DFT results

Compound	Case	Method	Remark	Result
an adlayer of atomic H on Si-terminated MnP-type RhSi(011) (axes b < a < c)	1.58 nm² cell	optB88-vdW//rev-vdW-DF2	not checked against measurements	average formation energy per adsorbate at a coverage of 0.6 nm⁻², relative to gas-phase H₂ -0.31 eV; average formation energy per adsorbate at a coverage of 7.6 nm⁻², relative to gas-phase H₂ -0.30 eV; average formation energy per adsorbate at a coverage of 10.1 nm⁻², relative to gas-phase H₂ -0.31 eV; average formation energy per adsorbate at a coverage of 12.6 nm⁻², relative to gas-phase H₂ -0.21 eV; average formation energy per adsorbate at a coverage of 15.2 nm⁻², relative to gas-phase H₂ -0.14 eV; average formation energy per adsorbate at a coverage of 17.7 nm⁻², relative to gas-phase H₂ -0.11 eV
adsorbed CH3C5H4 layer on rhodium (211)	slab cell with a surface area of 1.78 nm²	r²SCAN+rVV10//rev-vdW-DF2	not checked against measurements; the slab's lower magnetic state isn't used	average formation energy per adsorbate at a coverage of 0.6 nm⁻², relative to gas-phase CH₄ and H₂ 4.42 eV; average formation energy per adsorbate at a coverage of 1.1 nm⁻², relative to gas-phase CH₄ and H₂ 4.44 eV; average formation energy per adsorbate at a coverage of 1.7 nm⁻², relative to gas-phase CH₄ and H₂ 4.54 eV; average formation energy per adsorbate at a coverage of 2.2 nm⁻², relative to gas-phase CH₄ and H₂ 4.58 eV; average formation energy per adsorbate at a coverage of 2.8 nm⁻², relative to gas-phase CH₄ and H₂ 4.94 eV; average formation energy per adsorbate at a coverage of 3.4 nm⁻², relative to gas-phase CH₄ and H₂ 5.28 eV
F/Ir(111) adlayer system with atomic F	slab cell with a surface area of 1.03 nm²	r²SCAN+rVV10//rev-vdW-DF2	-	average formation energy per adsorbate at a coverage of 1.0 nm⁻², relative to gas-phase F₂ -2.66 eV; average formation energy per adsorbate at a coverage of 3.9 nm⁻², relative to gas-phase F₂ -2.67 eV; average formation energy per adsorbate at a coverage of 5.8 nm⁻², relative to gas-phase F₂ -2.65 eV; average formation energy per adsorbate at a coverage of 7.8 nm⁻², relative to gas-phase F₂ -2.65 eV; average formation energy per adsorbate at a coverage of 9.7 nm⁻², relative to gas-phase F₂ -2.63 eV; average formation energy per adsorbate at a coverage of 11.6 nm⁻², relative to gas-phase F₂ -2.62 eV
(CH₃)₃CN adlayer on the Si-terminated TaSi₂ (101̄2) facet	slab cell with a surface area of 2.04 nm²	rev-vdW-DF2	not checked against measurements; the surface itself rearranges; a forced packing, past saturation; may be far too high, as forms that rebuild the surface were set aside	average formation energy per adsorbate at a coverage of 4.9 nm⁻², relative to gas-phase CH₄, NH₃ and H₂ 3.11 eV
CH₃CH(CH₂)CH₃ on γ-phase TiAl(110) with Al termination	slab cell with a surface area of 1.37 nm²	optB88-vdW//rev-vdW-DF2	not checked against measurements	average formation energy per adsorbate at a coverage of 0.7 nm⁻², relative to gas-phase CH₄ and H₂ 2.30 eV
CH adlayer on the Mo/Si-terminated (110) surface of tetragonal MoSi₂	slab cell with a surface area of 1.25 nm²	r²SCAN+rVV10//rev-vdW-DF2	not checked against measurements	average formation energy per adsorbate at a coverage of 0.8 nm⁻², relative to gas-phase CH₄ and H₂ 0.25 eV; average formation energy per adsorbate at a coverage of 2.4 nm⁻², relative to gas-phase CH₄ and H₂ 0.45 eV; average formation energy per adsorbate at a coverage of 5.6 nm⁻², relative to gas-phase CH₄ and H₂ 0.91 eV; average formation energy per adsorbate at a coverage of 6.4 nm⁻², relative to gas-phase CH₄ and H₂ 1.10 eV; average formation energy per adsorbate at a coverage of 8.0 nm⁻², relative to gas-phase CH₄ and H₂ 1.46 eV
an adlayer of atomic C on Si/Ti-terminated C54-TiSi2(131) (axes a < b < c)	1.11 nm² cell	r²SCAN+rVV10//rev-vdW-DF2	not checked against measurements; the surface itself rearranges; lies above a mixture of thinner and denser layers in rev-vdW-DF2	average formation energy per adsorbate at a coverage of 3.6 nm⁻², relative to gas-phase CH₄ and H₂ 2.04 eV
adlayer of NbCp on Si-terminated NbSi2(10-12)	slab cell with a surface area of 1.53 nm²	optB88-vdW//rev-vdW-DF2	not checked against measurements	E_f per adsorbate at 0.7 nm⁻² (average, referenced to Nb(s), CH₄(g) and H₂(g)) 3.32 eV; E_f per adsorbate at 1.3 nm⁻² (average, referenced to Nb(s), CH₄(g) and H₂(g)) 3.37 eV
F adatom layer on NiAl(110) terminated by both Al and Ni atoms	slab cell with a surface area of 0.94 nm²	RPBE//rev-vdW-DF2	not checked against measurements	average formation energy per adsorbate at a coverage of 1.1 nm⁻², relative to gas-phase F₂ -3.46 eV
NH/ZrSi₂(021) adlayer (Si-terminated substrate, axes c < a < b)	slab cell with a surface area of 0.92 nm²	optB88-vdW//rev-vdW-DF2	not checked against measurements; the surface itself rearranges; at best metastable in rev-vdW-DF2	average formation energy per adsorbate at a coverage of 18.6 nm⁻², relative to gas-phase NH₃ and H₂ -0.23 eV
NH on CoSi(100) with mixed Co/Si termination	slab cell with a surface area of 1.17 nm²	r²SCAN+rVV10//rev-vdW-DF2	not checked against measurements; the surface itself rearranges; at best metastable in rev-vdW-DF2; the slab's lower magnetic state isn't used	average formation energy per adsorbate at a coverage of 15.4 nm⁻², relative to gas-phase NH₃ and H₂ 0.43 eV; average formation energy per adsorbate at a coverage of 17.1 nm⁻², relative to gas-phase NH₃ and H₂ 0.48 eV
an adlayer of PtCp on Pt(111)	1.29 nm² cell	RPBE//rev-vdW-DF2	not checked against measurements; lies above a mixture of thinner and denser layers in rev-vdW-DF2	E_f per adsorbate at 1.6 nm⁻² (average, referenced to Pt(s), CH₄(g) and H₂(g)) 6.34 eV; E_f per adsorbate at 2.3 nm⁻² (average, referenced to Pt(s), CH₄(g) and H₂(g)) 7.00 eV; E_f per adsorbate at 3.9 nm⁻² (average, referenced to Pt(s), CH₄(g) and H₂(g)) 7.38 eV